First-principles data

At the CCSD(T)//ωB97X-D3(BJ) level, the gas-phase dissociation Ti(NH2)2(NMe2) → Ti(NH2)(NMe2) + NH2 (remark: not checked against measurements; a structure keeps a stray imaginary mode) shows an energy required to break the bond at T = 0 K of 4.26 eV.
At the B2GP-PLYP-D3(BJ)//ωB97X-D3(BJ) level, the gas-phase dissociation C6F5 → C6F4 (SMILES Fc1c#cc(F)c(F)c1F) + F (parent molecule: pentafluorophenyl radical) (remark: not checked against measurements) shows an energy required to break the bond at T = 0 K of 3.71 eV.
According to ωB97M-V//ωB97X-D3(BJ), the gas-phase dissociation Nb(NtBu)(OH)2 → Nb(OH)2 + NtBu (remark: not checked against measurements) has an energy required to break the bond at T = 0 K of 5.09 eV.
At the r2SCAN-D4//ωB97X-D3(BJ) level, the gas-phase dissociation GaH2Cl → GaH2 + Cl (remark: not checked against measurements) shows an energy required to break the bond at T = 0 K of 4.54 eV.
According to ωB97M-V//ωB97X-D3(BJ), the reaction TaO2(OH)(g) → TaO2(g) + OH(g) (remark: not checked against measurements) has an energy required to break the bond at T = 0 K of 5.02 eV.
At the B2GP-PLYP-D3(BJ)//ωB97X-D3(BJ) level, the gas-phase dissociation WF6(PMe3) → WF5(PMe3) + F (remark: not checked against measurements) shows an energy required to break the bond at T = 0 K of 3.96 eV.
According to B2GP-PLYP-D3(BJ)//ωB97X-D3(BJ), the reaction SnCl(NH2)2(g) → SnCl(NH2)(g) + NH2(g) (remark: not checked against measurements) has an energy required to break the bond at T = 0 K of 1.10 eV.
At the ωB97M-V//ωB97X-D3(BJ) level, the reaction CH2FCN(g) → CH2F(g) + CN(g) (parent molecule: fluoroacetonitrile) (remark: not checked against measurements) shows an energy required to break the bond at T = 0 K of 5.21 eV.